DFT results

Q: What does r2SCAN+rVV10 give for BaAl<sub>2</sub>Se<sub>4</sub> (space group P4/nbm)?
A: The field gradient Vzz (Ba) is 6.08 ×10²¹ V/m², the field gradient's asymmetry (Ba) is 0.00, the quadrupole coupling size (Ba) is 34.7 MHz, the highest NQR line (Ba) is 17.4 MHz, the field gradient Vzz (Se) is -13.0 ×10²¹ V/m² and the field gradient's asymmetry (Se) is 0.39.

Task: estimate the r²SCAN result for KHgPdF6 (space group C2).
Answer: field gradient Vzz (K) 0.75 ×10²¹ V/m², field gradient's asymmetry (K) 0.98, quadrupole coupling size (K) 1.10 MHz and highest NQR line (K) 0.630 MHz

Task: estimate the r2SCAN+U result for RbMgPuCl6 (space group P-31c).
Answer: field gradient Vzz (Rb) -1.70 ×10²¹ V/m², field gradient's asymmetry (Rb) 0.13, quadrupole coupling size (Rb) 5.48 MHz, highest NQR line (Rb) 2.75 MHz, field gradient Vzz (Mg) -0.089 ×10²¹ V/m² and field gradient's asymmetry (Mg) 0.49

Task: estimate the r2SCAN+rVV10 result for Sb3Te2S2 (space group C2/m).
Answer: field gradient Vzz (Te) -9.26 ×10²¹ V/m², field gradient's asymmetry (Te) 0.04, field gradient Vzz (S) -6.73 ×10²¹ V/m², field gradient's asymmetry (S) 0.12, quadrupole coupling size (S) 11.3 MHz and highest NQR line (S) 5.66 MHz

Task: estimate the r²SCAN result for Hf<sub>2</sub>TiNi<sub>3</sub>PdAs<sub>4</sub> (space group Pm).
Answer: field gradient Vzz (Ti) 3.07 ×10²¹ V/m², field gradient's asymmetry (Ti) 0.91, quadrupole coupling size (Ti) 18.3 MHz and highest NQR line (Ti) 3.58 MHz

Task: estimate the r²SCAN result for CaLuCuSeS<sub>2</sub> (space group Cmcm).
Answer: field gradient Vzz (Se) -5.88 ×10²¹ V/m², field gradient's asymmetry (Se) 0.12, field gradient Vzz (S) 3.52 ×10²¹ V/m², field gradient's asymmetry (S) 0.25, quadrupole coupling size (S) 5.91 MHz and highest NQR line (S) 2.99 MHz

Q: What does r²SCAN give for BaPdZnIn (space group R3m)?
A: The field gradient Vzz (In) is -1.21 ×10²¹ V/m², the field gradient's asymmetry (In) is 0.00, the quadrupole coupling size (In) is 22.6 MHz and the highest NQR line (In) is 3.76 MHz.

Q: What does r²SCAN give for Sr4AuGa (space group C2/c)?
A: The field gradient Vzz (Ga) is 5.00 ×10²¹ V/m², the field gradient's asymmetry (Ga) is 0.53, the quadrupole coupling size (Ga) is 20.7 MHz and the highest NQR line (Ga) is 10.8 MHz.

Q: What does r²SCAN give for Nb<sub>2</sub>Fe<sub>3</sub>Ir (space group P6<sub>3</sub>/mmc)?
A: The field gradient Vzz (Nb) is 2.37 ×10²¹ V/m², the field gradient's asymmetry (Nb) is 0.00, the quadrupole coupling size (Nb) is 18.4 MHz, the highest NQR line (Nb) is 3.06 MHz, the field gradient Vzz (Fe) is 3.77 ×10²¹ V/m² and the field gradient's asymmetry (Fe) is 0.56.

Q: What does r²SCAN give for Cs<sub>4</sub>YAc<sub>3</sub>O<sub>8</sub> (space group R-3m)?
A: The field gradient Vzz (Y) is 7.32 ×10²¹ V/m², the field gradient's asymmetry (Y) is 0.00, the field gradient Vzz (Ac) is 53.9 ×10²¹ V/m² and the field gradient's asymmetry (Ac) is 0.33.

Q: What does r2SCAN+rVV10 give for C<sub>6</sub>H<sub>8</sub>N<sub>2</sub>O<sub>2</sub> (space group P2<sub>1</sub>/c)?
A: The field gradient Vzz (O) is 25.2 ×10²¹ V/m², the field gradient's asymmetry (O) is 0.55, the quadrupole coupling size (O) is 15.6 MHz, the highest NQR line (O) is 4.44 MHz, the field gradient Vzz (N) is 3.53 ×10²¹ V/m² and the field gradient's asymmetry (N) is 0.38.

Q: What does r2SCAN+rVV10 give for C<sub>12</sub>H<sub>13</sub>N<sub>3</sub>O (space group P-1)?
A: The field gradient Vzz (O) is -16.4 ×10²¹ V/m², the field gradient's asymmetry (O) is 0.06, the quadrupole coupling size (O) is 10.2 MHz and the highest NQR line (O) is 3.05 MHz.

Task: estimate the r2SCAN+U result for PbAcPuO6 (space group P-31c).
Answer: field gradient Vzz (Pb) 10.6 ×10²¹ V/m², field gradient's asymmetry (Pb) 0.01, field gradient Vzz (Ac) 43.2 ×10²¹ V/m², field gradient's asymmetry (Ac) 0.00, field gradient Vzz (O) 5.17 ×10²¹ V/m² and field gradient's asymmetry (O) 0.16

Q: What does r²SCAN give for NbFeGe (space group Pnma)?
A: The field gradient Vzz (Ge) is 1.55 ×10²¹ V/m², the field gradient's asymmetry (Ge) is 0.40, the quadrupole coupling size (Ge) is 7.34 MHz and the highest NQR line (Ge) is 1.21 MHz.

Task: estimate the r²SCAN result for SrCrMnP<sub>2</sub> (space group I-4m2).
Answer: field gradient Vzz (P) 2.20 ×10²¹ V/m² and field gradient's asymmetry (P) 0.18

Task: estimate the r²SCAN result for CrB-type yttrium monosilicide.
Answer: field gradient Vzz (Y) -1.96 ×10²¹ V/m², field gradient's asymmetry (Y) 0.05, field gradient Vzz (Si) -2.79 ×10²¹ V/m² and field gradient's asymmetry (Si) 0.62

Task: estimate the r²SCAN result for KTlCr<sub>2</sub>O<sub>8</sub> (space group P-3).
Answer: field gradient Vzz (K) -0.22 ×10²¹ V/m², field gradient's asymmetry (K) 0.00, quadrupole coupling size (K) 0.320 MHz, highest NQR line (K) 0.160 MHz, field gradient Vzz (Tl) -8.39 ×10²¹ V/m² and field gradient's asymmetry (Tl) 0.00

Task: estimate the r²SCAN result for ZrAl3-type Pd<sub>3</sub>In.
Answer: field gradient Vzz (In) -0.59 ×10²¹ V/m², field gradient's asymmetry (In) 0.00, quadrupole coupling size (In) 11.0 MHz and highest NQR line (In) 1.84 MHz

Q: What does r²SCAN give for RhIr<sub>2</sub>Al<sub>3</sub> (space group P4/mmm)?
A: The field gradient Vzz (Rh) is 0.86 ×10²¹ V/m² and the field gradient's asymmetry (Rh) is 0.00.

Q: What does r²SCAN give for Sr<sub>6</sub>Ag<sub>2</sub>Zn (space group Fmmm)?
A: The field gradient Vzz (Ag) is 0.85 ×10²¹ V/m², the field gradient's asymmetry (Ag) is 0.49, the field gradient Vzz (Zn) is 0.78 ×10²¹ V/m², the field gradient's asymmetry (Zn) is 0.51, the quadrupole coupling size (Zn) is 2.31 MHz and the highest NQR line (Zn) is 0.663 MHz.

Q: What does r2SCAN+rVV10 give for orthorhombic BaBr2 (space group Pnma)?
A: The field gradient Vzz (Ba) is -4.93 ×10²¹ V/m², the field gradient's asymmetry (Ba) is 0.81, the quadrupole coupling size (Ba) is 28.1 MHz and the highest NQR line (Ba) is 15.5 MHz.

Q: What does r²SCAN give for Ag<sub>2</sub>Zn<sub>2</sub>Ga<sub>7</sub> (space group C2/c)?
A: The field gradient Vzz (Ag) is 6.04 ×10²¹ V/m², the field gradient's asymmetry (Ag) is 0.72, the field gradient Vzz (Zn) is 3.11 ×10²¹ V/m², the field gradient's asymmetry (Zn) is 0.78, the quadrupole coupling size (Zn) is 9.16 MHz and the highest NQR line (Zn) is 2.51 MHz.

Q: What does r²SCAN give for Sr<sub>2</sub>In<sub>3</sub>Ge (space group Pmm2)?
A: The field gradient Vzz (Ge) is -5.54 ×10²¹ V/m², the field gradient's asymmetry (Ge) is 0.94, the quadrupole coupling size (Ge) is 26.3 MHz and the highest NQR line (Ge) is 4.05 MHz.

Q: What does r²SCAN give for AlAsTe (space group P2<sub>1</sub>3)?
A: The field gradient Vzz (Al) is 1.01 ×10²¹ V/m², the field gradient's asymmetry (Al) is 0.00, the quadrupole coupling size (Al) is 3.57 MHz, the highest NQR line (Al) is 1.07 MHz, the field gradient Vzz (As) is 28.9 ×10²¹ V/m² and the field gradient's asymmetry (As) is 0.00.